First-principles data

Calculations on Ti₂AgIn in #123 with r2SCAN yield a DOS within ~0.2 eV of E_F of 0.602 states/eV per atom, an average Fermi velocity of 4.197 10⁵ m/s, a DOS spin polarization near E_F of 25.13 % and a max. atomic spin moment m_s of 0.885 Bohr magnetons.
With r2SCAN, we obtain for LaZrSi in P4/nmm a DOS within ~0.2 eV of E_F of 1.184 states/eV per atom, a Drude plasma energy ħω_p averaged over directions of 2.753 eV, an unscreened plasma energy in the basal plane of 2.921 eV, an unscreened plasma frequency along c of 2.381 eV, a (ρλ)_avg over directions of 17.16 10⁻¹⁶ Ω m² and a basal-plane ρλ of 14.59 10⁻¹⁶ Ω m².
Calculations on TiSnS₃Se in #6 (at 2 GPa) with LDA yield a DOS within ~0.2 eV of E_F of 0.278 states/eV per atom.
With AM05, we obtain for Ti₃Zn₂Ga in #123 a DOS within ~0.2 eV of E_F of 0.946 states/eV per atom.
Calculations on Ca2Pd3In in R-3m with optB88-vdW yield a DOS within ~0.2 eV of E_F of 0.453 states/eV per atom.
With r2SCAN+SOC, we obtain for La₂Pd₂GeAs in #187 (at 2 GPa) a DOS within ~0.2 eV of E_F of 0.540 states/eV per atom.
Calculations on PtNiGeSi in #31 with WC yield a DOS within ~0.2 eV of E_F of 0.300 states/eV per atom.
With r2SCAN+rVV10, we obtain for Ge₃S₄Te₂ in #156 (on the lattice of Sn3S4Te2) a DOS within ~0.2 eV of E_F of 0.356 states/eV per atom.
With r2SCAN+rVV10, we obtain for CaMg2PdPt in Cmcm (remark: doubtful) a DOS within ~0.2 eV of E_F of 0.299 states/eV per atom.
With HSEsol, we obtain for BiSbAs2 in R3m a DOS within ~0.2 eV of E_F of 0.102 states/eV per atom.
With WC, we obtain for Ag₅InGe in #123 a DOS within ~0.2 eV of E_F of 0.354 states/eV per atom.
Calculations on SrRhSn in P4/nmm (+3% uniaxial strain along [110]) with rMS-RPBEl yield a DOS within ~0.2 eV of E_F of 0.833 states/eV per atom, an energy relative to the unstrained structure of 3.021 meV per atom and a uniaxial normal stress (compression negative) of 0.980 GPa.
Calculations on Sb₂CrO₂S₃ in #139 with HSE06 yield a DOS within ~0.2 eV of E_F of 0.256 states/eV per atom, a DOS spin polarization near E_F of 25.87 % and a max. atomic spin moment m_s of 3.011 Bohr magnetons.
With HISS+SOC, we obtain for SrPtP in #194 a DOS within ~0.2 eV of E_F of 0.343 states/eV per atom.
Calculations on MgPtPd₂ in #123 (-1% biaxial strain in the (001) plane) with PBEsol yield a DOS within ~0.2 eV of E_F of 0.995 states/eV per atom, an average Fermi velocity of 3.784 10⁵ m/s, an energy relative to the unstrained structure of 1.261 meV per atom and an average in-plane normal stress (+ tensile, − compressive) of -1.534 GPa.
With rev-vdW-DF2, we obtain for TaNbRu₃ in #63 a DOS within ~0.2 eV of E_F of 0.671 states/eV per atom.